DFT results

When VNbC2 (R-3m) is calculated with DFT (PBE), the volume is 10.2 Å³/atom. We ran DFT (PBEsol) on Co2Cu3Al2 intermetallic (R3m) and found that its volume is 12.0 Å³/atom.